Computed values

r2SCAN+rVV10 predicts that the (100) surface of Cd4OS3 in Pmn21 has a surface energy σ of 0.6 J m⁻². r²SCAN gives the (100) surface of tetragonal LaPd2GeSb in P4/nmm, no. 129 a surface energy σ of 1.1 J m⁻². r²SCAN gives the (11-23) surface of CdGeO3 ilmenite in R-3, no. 148 a surface energy σ of 0.9 J m⁻². r2SCAN+rVV10 gives the (110) surface of Ag2BeSnSe4 in I-42m (remark: may be polar) a surface energy σ of 0.5 J m⁻². r²SCAN predicts that the (10-1) surface of monoclinic LaIn3S6 in P21/m, no. 11 has a surface energy σ of 0.2 J m⁻². r²SCAN gives the (111) surface of tetragonal CaPt4Si2 in P42/mnm, no. 136 a surface energy σ of 1.4 J m⁻². r²SCAN predicts that the (121) surface of epsilon-Cu3Sn in Pmmn, no. 59 has a surface energy σ of 1.1 J m⁻². r²SCAN gives the (001) surface of tetragonal Ti2PdCu2 in P4/nmm, no. 129 a surface energy σ of 2.1 J m⁻². r²SCAN predicts that the (11-20) surface of rhombohedral Fe2Co2Ge in R-3m, no. 166 has a surface energy σ of 2.1 J m⁻². r²SCAN gives the (11-20) surface of trigonal HgAs2O6 in P-31m, no. 162 a surface energy σ of 0.7 J m⁻². r²SCAN predicts that the (103) surface of orthorhombic TaMo7 in Immm, no. 71 has a surface energy σ of 3.3 J m⁻². r²SCAN gives the (0001) surface of trigonal CaMg2As2 in P-3m1, no. 164 a surface energy σ of 0.7 J m⁻². r²SCAN predicts that the (0001) surface of trigonal LiAsTeO6 in P312, no. 149 has a surface energy σ of 0.3 J m⁻². r2SCAN+rVV10 predicts that the (01-18) surface of rhombohedral BaSn3S4 in R-3m, no. 166 has a surface energy σ of 0.3 J m⁻². r2SCAN+U predicts that the (010) surface of monoclinic Mg3Ni3MnO8 in C2/m, no. 12 has a surface energy σ of 1.2 J m⁻². r²SCAN predicts that the (100) surface of tetragonal Ca4As2S in I-42d, no. 122 (remark: may be polar) has a surface energy σ of 1.0 J m⁻². r²SCAN predicts that the (170) surface of orthorhombic TbCuSi2 in Cmcm, no. 63 has a surface energy σ of 1.2 J m⁻². GGA-PBEsol predicts that the (101) surface of tetragonal Nb4CoSi in P4/mcc, no. 124 (treated as non-magnetic) has a surface energy σ of 2.7 J m⁻². r2SCAN+rVV10 gives the (0001) surface of rhombohedral Sb2TeBr in R-3m, no. 166 a surface energy σ of 0.1 J m⁻². r²SCAN predicts that the (101) surface of Fe4Ni in I4/m has a surface energy σ of 2.6 J m⁻². r2SCAN+rVV10 predicts that the (010) surface of orthorhombic Hg2ZnTeSe2 in Cmc21, no. 36 has a surface energy σ of 0.3 J m⁻². r2SCAN+rVV10 gives the (101) surface of chalcopyrite ZnSnAs2 in I-42d, no. 122 a surface energy σ of 0.8 J m⁻². r2SCAN+rVV10 predicts that the (20-1) surface of monoclinic AgSbTe in C2/m, no. 12 (remark: perhaps lowered by a distortion) has a surface energy σ of 0.3 J m⁻². r2SCAN+rVV10 predicts that the (101) surface of triclinic AgBi2F12 in P-1, no. 2 has a surface energy σ of 0.2 J m⁻².